Calculated properties

| Formula | Symmetry | Functional | Remark | Result | lab value |
|---|---|---|---|---|---|
| K2CrOF5 | Cmcm, no. 63 | r2SCAN+U | - | electron density-of-states effective mass 26 m_e; conduction-band effective DOS at 300 K 3.4e+21 cm⁻³; gap to the next-higher conduction band in the same spin channel 0.00 eV; mdh* 25 m_e; effective density of states in the valence band at 300 K 3.1e+21 cm⁻³; valence-band separation Ev1 − Ev2 within the VBM spin channel 0.88 eV | - |
| DyMn6Sn6 | P6/mmm | r2SCAN | - | occupation n_5d per Dy atom 2.4; centroid of the occupied Dy 5d PDOS (EF = 0) -2.56 eV; occupation n_3d per Mn atom 5.7; centroid of the occupied Mn 3d PDOS (EF = 0) -2.79 eV; occupation n_5s per Sn atom 1.5; centroid of the occupied Sn 5s PDOS (EF = 0) -7.70 eV | - |
| Ca2LaUO6 | Pc, no. 7 | HSE06 | - | calculated direct band gap 3.99 eV | - |
| NiAs-type CoS | P6_3/mmc, no. 194 | r2SCAN | - | occupation n_3d per Co atom 7.7; centroid of the occupied Co 3d PDOS (EF = 0) -1.99 eV; occupation n_3p per S atom 4.7; centroid of the occupied S 3p PDOS (EF = 0) -4.99 eV | - |
| Sr5Ga2Sn5 | C2/m, no. 12 | r2SCAN | - | strontium 4d density of states at the Fermi energy per eV per strontium atom 0.33; gallium 4s density of states at the Fermi energy per eV per gallium atom 0.009; gallium 4p density of states at the Fermi energy per eV per gallium atom 0.24; tin 5s density of states at the Fermi energy per eV per tin atom 0.022; tin 5p density of states at the Fermi energy per eV per tin atom 0.51 | - |
| Hf4Cu2AsP | Pm | r2SCAN | - | average QTAIM atomic volume of Hf 14.9 Å3; average QTAIM atomic volume of Cu 17.1 Å3; average QTAIM atomic volume of As 21.2 Å3; average QTAIM atomic volume of P 19.9 Å3 | - |
| W7Mo | R-3m, no. 166 | r2SCAN | - | elastic shear modulus 155 GPa; modulus of elasticity in tension 400 GPa; Poisson's coefficient ν 0.29; ρ 18.1 g/cc; bulk modulus (K) 314 GPa; universal anisotropy index A^U 0.05 | - |
| Gd5Fe2B6 | R-3m, no. 166 | r2SCAN | - | magnetic polarization J 2.02 T; spin polarization at EF 13 % | - |
| Rb2Ho2HfS6 | C2/m, no. 12 | HSE06 | 4f levels left out | calculated direct band gap 3.31 eV | - |
| Ta5W | C2/m | r2SCAN | - | dip position in the reflection spectrum 550 nm; reflectance at the dip minimum 43 % | - |
| Cr2CoNi6 | Fmmm, no. 69 | r2SCAN | - | elastic constant C11 229 GPa; elastic constant C12 151 GPa; elastic constant C13 147 GPa; elastic constant C22 234 GPa; elastic constant C23 134 GPa; elastic constant C33 280 GPa | - |
| CaMg4Rh | Pmma, no. 51 | r2SCAN | - | reflectivity at 450 nm 60 %; reflectivity at 550 nm 57 %; reflectivity at 633 nm 66 %; reflectivity at 650 nm 69 % | - |
| La5RhIn2 | Pbam | r2SCAN | - | mean atomic volume 32 Å³ per atom | - |
| CaCd4F10 | I4/mmm | r2SCAN | - | average QTAIM atomic volume of Ca 11.2 Å3; average QTAIM atomic volume of Cd 13.7 Å3; average QTAIM atomic volume of F 13.1 Å3 | - |
| LaPd2Cu3 | Cmmm, no. 65 | r2SCAN | - | hyperbolic spectral bandwidth Δ(ħω) 0.00 eV; avg. Im ε_inter for λ from 800 to 2500 nm 35 | - |
| VW8Mo4 | R-3m, no. 166 | r2SCAN | - | ε2^inter(0.5 eV) 38; ε2^inter(0.75 eV) 29; ε2^inter(1 eV) 28; ε2^inter(1.25 eV) 29; ε2^inter(1.5 eV) 30; ε2^inter(2 eV) 26 | - |
| Ac6SbO12 | R-3 | r2SCAN | - | Curie temperature TC 66 K; magnetic ordering temperature in the mean-field approximation 91 K; TCW 91 K; energy width of the spin-wave spectrum 577 meV | - |
| LaCoRuO6 | P312 | r2SCAN+U | - | occupation n_4d per Ru atom 5.4; centroid of the occupied Ru 4d PDOS (EF = 0) -4.79 eV; occupation n_2p per O atom 4.8; centroid of the occupied O 2p PDOS (EF = 0) -3.38 eV | - |
| C7H5NO5 | P-1, no. 2 | r2SCAN+rVV10 | - | mh at 14° to [100] 2.6 m_e; hole effective mass at 18° from the b axis 5.0 m_e; mh* at 14° from [11−1] 9.8 m_e | - |
| C7H6MnN4O2 | P2_1/c, no. 14 | r2SCAN+rVV10 | - | antiferromagnetic-to-paramagnetic transition temperature 69 K; magnetic ordering temperature in the mean-field approximation 170 K; TCW -170 K; energy width of the spin-wave spectrum 18 meV; spin-wave velocity vsw (maximum) 9.0 km s⁻¹ | - |
| Li7NpO6 | R3, no. 146 | r2SCAN+U | - | magnetic moment per atom 0.1 μB per atom | - |
| Th2TaNbN6 | P2_1/c, no. 14 | r2SCAN | - | electron effective mass along b 0.22 m_e; me* at 3° from a 0.48 m_e; electron effective mass along a direction 3° from the reciprocal axis c* 0.71 m_e | - |
| Ta3Zn | P4/mmm, no. 123 | r2SCAN | - | ε2^inter(0.5 eV) 39; ε2^inter(0.75 eV) 30; ε2^inter(1 eV) 31; ε2^inter(1.25 eV) 33; ε2^inter(1.5 eV) 35; ε2^inter(2 eV) 24 | - |
| CoAs2O6 | P-31m, no. 162 | r2SCAN+U shifted to the HSE06 gap | - | photon energy hν at the 1 per micron onset of direct absorption 4.68 eV; calculated offset of the absorption onset above the band gap 0.61 eV; photon energy hν at the 10 per micron onset of direct absorption 5.18 eV; linear absorption coefficient (direct transitions, 589 nm) 0.00 per μm; ideal PCE at 0.5 μm absorber thickness (direct transitions only) 0.0 % | - |
| Sr3CoFe2O9 | C2/m, no. 12 | r2SCAN+U | - | K0 149 GPa | - |
| CsLiSbCl6 | P312 | r2SCAN+rVV10 shifted to the HSE06 gap | - | real part of the refractive index at 589 nm with the electric field perpendicular to c 1.89; n (E ∥ c, λ = 589 nm) 1.83 | - |
| Pd6Au2Sb | C2/m, no. 12 | r2SCAN | - | shortest Pd–Au bond length 2.71 angstrom; shortest Pd–Sb bond length 2.75 angstrom | - |
| BaWO4 | Cmcm | r2SCAN shifted to the HSE06 gap | - | na(589 nm) 2.23; refractive index along the b axis at 589 nm 2.25; n (E ∥ c, λ = 589 nm) 2.36 | BaWO4 (tetragonal, I41/a): refractive index = 1.8426 (single crystal, at 589 nm, in the basal plane, 298 K), refractive index = 1.8405 (single crystal, at 589 nm, along c, 298 K) |
| Ga2S3 | C2/m, no. 12 | r2SCAN | - | r2SCAN Eg w/o SOC 1.68 eV | Ga2S3 (Cc): band gap = 2.8 eV |
| Sr2La2O5 | Cmce, no. 64 | r2SCAN | - | K0 109 GPa | - |
| Na2Ca3NpO6 | C2/m, no. 12 | HSE06 | - | calculated Eg 3.7 eV | - |
| Sr2CoTeO6 | P21/c | r2SCAN+U | - | average spin moment per Co atom including induced moments 3 Bohr magnetons | - |